Computed values

According to PBEsol on r²SCAN+rVV10 geometries, zinc-doped TiO2 anatase (1 Zn in place of titanium and 1 vacant oxygen site in 8 formula units) (lowest in energy of the configurations sampled, Cm structure relaxed to zero stress, undistorted anatase axes a ≤ b) (remark: this method missed its lab check) has a high-frequency dielectric constant along a of 6.18, a bb component of the electronic dielectric tensor of 5.35 and a high-frequency dielectric constant along c of 5.65.

According to PBEsol on r²SCAN+rVV10 geometries, a superlattice built from repeated rutile TiO2/HfO2 (100) bilayers (2 and 1 cation planes in turn, stress-free, space group Pnn2, the ideal rutile cell's axes) (remark: this method missed its lab check; the rutile cell can't hold a distortion that may lower it) has a high-frequency dielectric constant along a of 6.18, a bb component of the electronic dielectric tensor of 6.26 and a high-frequency dielectric constant along c of 6.82.

According to PBEsol on r²SCAN+rVV10 geometries, a superlattice built from repeated rutile TiO2/SiO2 (110) bilayers (2 and 1 cation planes in turn, stress-free, space group Cmcm, the ideal rutile cell's axes a ≤ b) (remark: this method missed its lab check; functionals give different space groups; one mode may be slightly unstable) has a high-frequency dielectric constant along a of 5.99, a bb component of the electronic dielectric tensor of 5.99 and a high-frequency dielectric constant along c of 7.33.

At the LDA level, rutile TiO2 ((100) film at +1% biaxial strain, space group Pnnm, the ideal rutile cell's axes) (remark: the same calculation in PBEsol on the r2SCAN+rVV10 structure missed its lab check) shows a high-frequency dielectric constant along a of 7.43, a bb component of the electronic dielectric tensor of 7.60 and a high-frequency dielectric constant along c of 8.92.

According to PBEsol on r²SCAN+rVV10 geometries, a rutile cell of 8 TiO2 formula units with 2 Ti replaced with Al and 1 O atom removed (film orientation: (100), in-plane lattice: clamped to RuO2, space group: P1, configuration: lowest in energy found, axes: ideal rutile cell) (remark: this method missed its lab check; functionals give different space groups) has a high-frequency dielectric constant along a of 5.68, a bb component of the electronic dielectric tensor of 5.70 and a high-frequency dielectric constant along c of 6.35.

At the GGA-PBEsol level, anatase TiO2 with 1 Pb for Ti and 2 interstitial H in 8 formula units (lowest arrangement found, stress-free, space group P2, the ideal anatase cell's axes a ≤ b) (remark: the same calculation in PBEsol on the r2SCAN+rVV10 structure missed its lab check) shows a high-frequency dielectric constant along a of 6.24, a bb component of the electronic dielectric tensor of 6.24 and a high-frequency dielectric constant along c of 5.94.

At the LDA level, anatase TiO2 with 4 interstitial H and 1 Ti vacancy in 16 formula units (lowest arrangement found, stress-free, space group P-4, the ideal anatase cell's axes a ≤ b) (remark: the same calculation in PBEsol on the r2SCAN+rVV10 structure missed its lab check) shows a high-frequency dielectric constant along a of 6.65, a bb component of the electronic dielectric tensor of 6.65 and a high-frequency dielectric constant along c of 5.79.

At the LDA level, anatase-phase TiO2 with 1 Ga substituted for Ti and 1 Li inserted interstitially in a cell of 8 formula units (energetically preferred among sampled configurations, mechanically free, P222 structure, axes a ≤ b of the anatase parent cell) (remark: the same calculation in PBEsol on the r2SCAN+rVV10 structure missed its lab check) shows a high-frequency dielectric constant along a of 6.46, a bb component of the electronic dielectric tensor of 6.46 and a high-frequency dielectric constant along c of 5.87.